{"formula": "a-InGaZnO₄ (6.9 OH/nm²)", "case": "C atom (bonded to 3 H and Al; one of 2 alike) of intact adsorbed AlMe2(OiPr), areal coverage of 0.86 per square nanometer", "xc": "r2SCAN ΔSCF on r2SCAN+rVV10 geometries", "remark": "its lab check passed, but had no case like this; one small patch, and a learned potential made the glass; the surface is metastable, as it has a lower form; a bond of the surface opens", "C 1s XPS binding energy referred to the vacuum level of the surface before adsorption and calibrated to a single measured peak [eV]": 288.06}
{"formula": "a-SiO₂ (4.1 OH/nm²)", "case": "(2,4-dimethylpentadienyl)(ethylcyclopentadienyl)ruthenium adsorbed on a full inhibitor layer of trimethoxy(propyl)silane (bound by Si(nPr)(OMe)3 + H* → SiC5H13O2* + CH4O; 2.8 per nm²), cell footprint 1.45 nm²", "xc": "ωB97M-V//r2SCAN+rVV10", "remark": "not checked against measurements; one patch of a glass that a learned potential made; the slab has a lower form", "E_ads of the molecule (negative = bound) [eV]": -0.75}